[r²SCAN+SOC] CuCd2GaTe4 (I-42m), substitutional Zn on the Cd site, substitution level 1/8 (remark: doubtful: it includes the strain energy of another functional's geometry): substitution energy E_sub = -0.02 eV
[PBEsol] Hf3Zr2Ge3 (P6_3/mcm), substitutional Ti on the Zr site, substitution level 1/8: substitution energy E_sub = -0.05 eV
[HSE06] Zr6ZnN (P-1), substitutional Nb on the Zr site (13-fold site), substitution level 1/18: substitution energy E_sub = 0.53 eV
[r2SCAN] CuAl2-type Ta2Ni (I4/mcm), substitutional Ru on the Ni site, substitution level 1/8: substitution energy E_sub = 0.21 eV
[MS1] thortveitite-type indium germanate (C2/m), substitutional Pt on the Ge site, substitution level 1/6 (remark: doubtful: it includes the strain energy of another functional's geometry): substitution energy E_sub = 6.21 eV
[PET-OMat-S (machine-learned potential)] Sc2IrO6 (P4_2/mnm), substitutional Yb on the Sc site, substitution level 1/8: substitution energy E_sub = -0.36 eV
[r2SCAN] cadmium diarsenide (I4_122), substitutional Mn on the Cd site, substitution level 1/16: substitution energy E_sub = 0.04 eV
[optB86b-vdW] chalcopyrite copper aluminum sulfide, substitutional Sn on the Cu site, substitution level 1/10 (remark: doubtful: it includes the strain energy of another functional's geometry): substitution energy E_sub = 2.98 eV
[HSE06] ordered Cd0.6Hg0.4Te (Cm), substitutional P on the Te site (site 2 of 5), substitution level 1/15 (remark: doubtful: it includes the strain energy of another functional's geometry): substitution energy E_sub = 1.86 eV
[PET-MAD-S 1.6 (machine-learned potential)] Sr2Pd4In3Ga (P-4m2), substitutional Ca on the Sr site, substitution level 1/8: substitution energy E_sub = 0.21 eV
[PET-MAD-S 1.6 (machine-learned potential)] TaW2Mo (P4/mmm), substitutional Hf on the Ta site, substitution level 1/8: substitution energy E_sub = 0.17 eV
[HSE06+D3(BJ)] hexagonal GaTe (P63/mmc), Ta substituting for Te, 1 in 16 (remark: doubtful: it includes the strain energy of another functional's geometry): substitution energy E_sub = 4.99 eV
[r²SCAN+D3(BJ)] tetragonal scheelite BVO, substitutional Zn on the Bi site, substitution level 1/4: substitution energy E_sub = 2.37 eV
[AM05] half-Heusler TiPtGe (F-43m), Ta substituting for Ge, 1 in 8 (remark: doubtful: it includes the strain energy of another functional's geometry): substitution energy E_sub = 3.61 eV
[HSE06] lithium indium selenide (I4_1/amd), substitutional Cl on the Se site, substitution level 1/16 (remark: doubtful: it includes the strain energy of another functional's geometry): substitution energy E_sub = -0.72 eV
[BEEF-vdW] zinc orthostannate (Cmmm), substitutional S on the O site (3-fold site), substitution level 1/16 (remark: doubtful: it includes the strain energy of another functional's geometry): substitution energy E_sub = 2.79 eV